formula & space group & functional & result \\
\hline
FrTe$_2$O$_6$ & R$\bar{3}$m & r2SCAN shifted to the HSE06 gap & ordinary refractive index at 589 nm 3.11; n$_c$(589 nm) 3.10 \\
silver antimony disulfide & P2/c & r2SCAN shifted to the HSE06 gap & index of refraction along b at a wavelength of 589 nm 3.58; real part of the refractive index at 589 nm with the electric field 8° off the a axis 3.62; refractive index at 589 nm approximately along c* 4.65 \\
La2CuAlS5 & Cmc21 & r2SCAN shifted to the HSE06 gap & refractive index at 589 nm for light polarized along a 2.95; index of refraction along b at a wavelength of 589 nm 2.92; n$_c$(589 nm) 2.90 \\
PuH$_2$I$_3$ & P$\bar{1}$ & r2SCAN+rVV10 shifted to the HSE06 gap & refractive index at 589 nm at 39° to the c axis 1.89; n (λ = 589 nm, E at 48° to b) 1.91; real part of the refractive index at 589 nm with the electric field 3° off the a axis 2.14 \\
potassium metagermanate & Cmc2$_1$ & r2SCAN shifted to the HSE06 gap & refractive index at 589 nm for light polarized along a 1.62; index of refraction along b at a wavelength of 589 nm 1.61; n$_c$(589 nm) 1.60 \\
Tl$_2$SrMgCl$_6$ & R$\bar{3}$ & r2SCAN+rVV10 shifted to the HSE06 gap & ordinary refractive index at 589 nm 1.89; n$_c$(589 nm) 1.87 \\
ZnInON & Pmc21 & r2SCAN shifted to the HSE06 gap & refractive index at 589 nm for light polarized along a 2.44; index of refraction along b at a wavelength of 589 nm 2.42; n$_c$(589 nm) 2.44 \\
NaP$_5$ & Pnma & r2SCAN shifted to the HSE06 gap & refractive index at 589 nm for light polarized along a 3.48; index of refraction along b at a wavelength of 589 nm 3.47; n$_c$(589 nm) 3.16 \\
CsHgRhCl$_6$ & P312 & r2SCAN+rVV10 shifted to the HSE06 gap & ordinary refractive index at 589 nm 1.92; n$_c$(589 nm) 1.85 \\
CsCo(SeO$_4$)$_2$ & P$\bar{1}$ & r2SCAN+U shifted to the HSE06 gap & refractive index at 589 nm at 31° to the c axis 1.85; n (λ = 589 nm, E at 38° to b) 1.87; real part of the refractive index at 589 nm with the electric field 21° off the a axis 1.94 \\
K$_2$BiMoO$_4$(PO$_4$) & Ibca & r2SCAN shifted to the HSE06 gap & refractive index at 589 nm for light polarized along a 1.84; index of refraction along b at a wavelength of 589 nm 1.87; n$_c$(589 nm) 1.85 \\
Ca6Bi3P & C2/m & r2SCAN shifted to the HSE06 gap + SOC & real part of the refractive index at 589 nm with the electric field 47° off the a axis 3.92; index of refraction along b at a wavelength of 589 nm 3.98; refractive index at 589 nm at 14° to the c axis 4.10 \\